Calculated properties

Q: What does r²SCAN+rVV10 give for the reaction F* + H* → HF (ligand's removal by adsorbed hydrogen; following HF → F* + H*) on Co(0001) clean surface (A = 0.84 nm² per surface cell)?
A: The Bader partial charge of the reacting fluorine atom at the transition state is -0.66 e and the Bader partial charge of the reacting hydrogen atom at the transition state is 0.08 e.

Q: What does r²SCAN+rVV10 give for the etch step HF(g) → F (on 1 Ru) + H (on 3 Ru) (HF breaking its H-F bond) on clean Ru(10-10) surface (surface area of 0.92 nm² per cell) (remark: r2SCAN+rVV10's magnetism here may be an artefact)?
A: The atomic charge of the reacting F atom at the transition state from Bader analysis is -0.67 e and the atomic charge of the reacting H atom at the transition state from Bader analysis is 0.25 e.

Q: What does r²SCAN+rVV10 give for the ligand transfer F* + Al(C2H5)3 → C2H5* + AlF(C2H5)2, which hands C2H5 to a top Hf atom (originally bonded to 6 F) on HfF4 in amorphous form (surface area of 1.39 nm² per cell) (remark: one site of one small amorphous model)?
A: The atomic charge of the reacting F atom at the transition state from Bader analysis is -0.85 e, the atomic charge of the reacting Hf atom at the transition state from Bader analysis is 2.78 e, the atomic charge of the reacting Al atom at the transition state from Bader analysis is 2.39 e and the atomic charge of the reacting C atom at the transition state from Bader analysis is -0.52 e.

Task: estimate the r²SCAN+rVV10 result for the ligand transfer F* + BBr3 → Br* + BFBr2, which hands Br to a top Ga atom (originally bonded to 5 F) on GaF3(01-12) at its fivefold site (2.01 nm² cell) (remark: the saddle may be that of another motion).
Answer: atomic charge of the reacting F atom at the transition state from Bader analysis -0.86 e, atomic charge of the reacting B atom at the transition state from Bader analysis 1.99 e and atomic charge of the reacting Br atom at the transition state from Bader analysis -0.50 e

Q: What does r²SCAN+rVV10 give for the etch step *RhF3 + *F → RhF4(g) (the Rh is an adatom, and takes F from the terrace) on Rh(111) with 1.0 F per nm² on its terrace (0.99 nm² cell) (remark: r2SCAN+rVV10's magnetism here may be an artefact)?
A: The atomic charge of the reacting F atom at the transition state from Bader analysis is -0.64 e.

Q: What does r²SCAN+rVV10 give for the etch step (*C)2(*CF)CF + HF(g) → (*C)2CF2 + *CHF (HF breaking the C-C dimer bond) on diamond(100)-(2×1), with one F on each dimer atom (simulation cell of 1.01 nm²) (remark: charges from the smooth valence density)?
A: The Bader effective charge of the reacting F atom at the reaction's saddle point is -0.57 e and the Bader effective charge of the reacting H atom at the reaction's saddle point is 0.16 e.